DFT results

HfIn<sub>2</sub>MgN<sub>4</sub> (P2/m, no. 10)
functional: DFT (PBEsol)
calculated direct band gap: 2.022 eV

AlLa<sub>4</sub>SiNO<sub>8</sub> (P2<sub>1</sub>/c, no. 14)
functional: hybrid DFT (HSE06)
Debye characteristic temperature from elastic data: 435.6 K

IrLi<sub>2</sub>KH<sub>6</sub> (P-3m1, no. 164)
functional: SG4
G<sub>H</sub>: 10.12 GPa
Young's modulus (Voigt–Reuss–Hill average): 26.30 GPa
elastic stiffness c11: 53.47 GPa
elastic stiffness c12: 9.92 GPa
elastic stiffness c13: -1.22 GPa

layered double perovskite Bi<sub>2</sub>CdCs<sub>4</sub>Cl<sub>12</sub>
functional: DFT (r2SCAN)
hole eff. mass (directional harmonic avg.): 1.281 mₑ

Hg2Mg3Te5 (R3m)
functional: PET-MAD-S 1.6 (machine-learned potential)
lowest zone-center optical phonon frequency (negative if imaginary): 14.50 cm⁻¹

Ag<sub>3</sub>Co<sub>5</sub> (P3m1, no. 156), without spin polarization
functional: DFT (PBEsol)
cell volume per atom: 13 A^3/atom

InPt<sub>4</sub>La (Cmmm, no. 65)
functional: PET-OMat-S (machine-learned potential)
E<sub>form</sub>: -0.8 eV/atom

Sb3Se4 (R-3m)
functional: r2SCAN+rVV10
remark: doubtful: it includes the strain energy of another functional's geometry
E<sub>form</sub>: -0.2 eV/atom